- In-Ga-Zn oxide (amorphous, 3:1:1 metal atomic ratio), O atom (bonded to 3 In and 1 Zn; 2.98 Å from the defect) at an O vacancy holding one H (charge +1; as H on metal; the missing O was bonded to 1 In and 2 Ga; nearest metals Ga at 1.9 Å, Ga at 2.2 Å, In at 2.8 Å, In at 3.4 Å and In at 3.5 Å): LAK on r2SCAN geometries (remark: such values missed their lab check; a learned potential made the glass) ¹⁷O quadrupolar coupling constant C_Q 3.53 MHz
- polar orthorhombic (Pca21) ZrO2 with Ba on 6.25% of the cation sites and compensating vacancies on 3.12% of the O sites, (001) film at +2% biaxial strain, one quasi-random Zr30Ba2O62 cell, uniform polarization reversal with oxygen crossing the cation planes, through Pbcm: r2SCAN+rVV10 (remark: this method missed its lab check; real films switch at far lower fields) theoretical intrinsic coercivity from the steepest slope of the polarization-reversal path, forward 14.4 MV/cm, ideal coercive field from the steepest point of the switching energy profile, backward 14.4 MV/cm
- wurtzite AlN (space group P63mc), Ca on Al's site next to Ca on Al's site, charge +1, spin 3/2, about C1 symmetry, nucleus: Al with 4 N at 1.85 to 1.90 Å, 3.54 Å from the atom with the most spin: r2SCAN on HSE06 geometries (remark: the ground state is unsure) net spin within the atom's Voronoi cell -0.007 electrons
- amorphous In-Ga oxide (In:Ga = 1:1), O atom (bonded to 1 In and 2 Ga at 1.81 to 2.12 Å), defect-free, quenched sample 7: DFT (r2SCAN) (remark: such values missed their lab check; a learned potential made the glass) ¹⁷O quadrupolar coupling constant C_Q 5.40 MHz, η (EFG) 0.33